With DFT-r2SCAN, we obtain for interstitial oxygen in amorphous indium zinc oxide (In:Zn = 5:1) (charge -1, with O bonded to In at 2.18 Å, In at 2.27 Å, Zn at 2.32 Å, In at 2.46 Å, In at 2.48 Å) (remark: a learned potential made the glass) a net charge on that O (Bader partitioning) of -1.04 e.